monoclinic Mg2Pd3Au4 [C2/m] | r2SCAN meta-GGA | ratio of absorption cross-section to particle volume for a small sphere suspended in water at wavelengths of 400 to 700 nm 24 μm²/μm³ | ratio of absorption cross-section to particle volume for a small sphere suspended in water at wavelengths of 700 to 1350 nm 4.9 μm²/μm³
monoclinic potassium dimolybdate (K2Mo2O7) [C2/m] | r2SCAN meta-GGA | b-axis hole mass mh,b 12 m_e | hole effective mass along the c axis 14 m_e | effective mass of holes normal to the (100) plane 41 m_e
Pu(BH4)2 [R-3m] | r2SCAN meta-GGA | density of states at the Fermi level with spin-orbit coupling 0.12 per eV per atom
anti-Ruddlesden-Popper Na4OI2 | r2SCAN shifted to the HSE06 gap | ordinary refractive index at 589 nm 1.84 | refractive index nc at 589 nm 1.85
V3Ru2Ga2 [R-3m] | r2SCAN meta-GGA | bulk modulus B0 195 GPa
orthorhombic MgZr3O [Cmcm] | r2SCAN meta-GGA | nearest-neighbour Zr–O distance 2.23 Å | nearest-neighbour Mg–Zr distance 2.97 Å
orthorhombic Y3Cu [Immm] | r2SCAN meta-GGA | nearest-neighbour Y–Cu distance 2.89 Å
monoclinic GaUBr6 [C2/m] | r2SCAN+rVV10 | occupation n_4s per Ga atom 1.9 | DOS-weighted average of E − E_VBM over occupied Ga 4s states -2.96 eV | occupation n_4p per Ga atom 1.0 | occupation n_6d per U atom 2.5 | occupation n_5f per U atom 2.8 | DOS-weighted average of E − E_VBM over occupied U 5f states -1.23 eV